First-principles data

BeSiAsP [Cc] was studied in DFT (r2SCAN), where its shortest Be–P bond length equals 2.18 Å, its shortest Be–As bond length equals 2.25 Å and its shortest Si–P bond length equals 2.26 Å.
LaHo₃S₆ (lanthanum holmium sulfide) [P2₁/m] was studied in DFT (r2SCAN), where its shortest Ho–S bond length equals 2.65 Å and its shortest La–S bond length equals 2.94 Å.
Within DFT (r2SCAN), Nb₂CP MAX phase is found to have a shortest Nb–C bond length of 2.23 Å and a shortest Nb–P bond length of 2.58 Å.
Within DFT (r2SCAN), monoclinic gallium(III) selenide is found to have a shortest Ga–Se bond length of 2.34 Å.
Within DFT (r2SCAN), ZrSiS (zirconium silicon sulfide) [P4/nmm] is found to have a closest Si–Si contact distance of 2.51 Å and a shortest Zr–S bond length of 2.66 Å.
Within r2SCAN+rVV10, NbTa₂Se₂S₄ [Cm] is found to have a shortest Ta–S bond length of 2.46 Å, a shortest Nb–S bond length of 2.48 Å and a shortest Ta–Se bond length of 2.60 Å.
Within r2SCAN+rVV10, BaCoSn intermetallic [P4/nmm] is found to have a shortest Co–Sn bond length of 2.67 Å and a shortest Ba–Co bond length of 3.38 Å.
wurtzite GaAs [P63mc] was studied in DFT (r2SCAN), where its shortest Ga–As bond length equals 2.45 Å.
Ba₆Sr₂Mg intermetallic [C2/m] was studied in DFT (r2SCAN), where its shortest Sr–Mg bond length equals 3.62 Å, its shortest Ba–Mg bond length equals 3.91 Å, its shortest Ba–Sr bond length equals 4.25 Å and its closest Ba–Ba contact distance equals 4.38 Å.
Within DFT (r2SCAN), Gd₄Zr₃O₁₂ (gadolinium zirconium oxide) [P1̄] is found to have a shortest Zr–O bond length of 2.06 Å and a shortest Gd–O bond length of 2.25 Å.
Within r2SCAN+rVV10, ordered Mg₀.₇₅Zn₀.₂₅Cl₂ [R3̄m] is found to have a shortest Zn–Cl bond length of 2.47 Å and a shortest Mg–Cl bond length of 2.49 Å.
Within r2SCAN+rVV10, LiSnAs (lithium tin arsenide) [R3̄m] is found to have a shortest Li–As bond length of 2.61 Å and a shortest Sn–As bond length of 2.80 Å.
Within DFT (r2SCAN), Mo₂AlC (molybdenum aluminum carbide) [R3m] is found to have a shortest Mo–C bond length of 2.11 Å and a shortest Mo–Al bond length of 2.76 Å.
CaLaCu intermetallic [I4mm] was studied in r2SCAN+rVV10, where its shortest La–Cu bond length equals 3.04 Å and its shortest Ca–Cu bond length equals 3.10 Å.
Within r2SCAN+rVV10, CuGeAsTe [R3m] is found to have a shortest Cu–As bond length of 2.34 Å, a shortest Cu–Te bond length of 2.49 Å and a shortest Ge–As bond length of 2.55 Å.
Within r2SCAN+rVV10, Tl₄BiBr₇ (thallium bismuth bromide) [C2/m] is found to have a shortest Bi–Br bond length of 2.79 Å and a shortest Tl–Br bond length of 2.93 Å.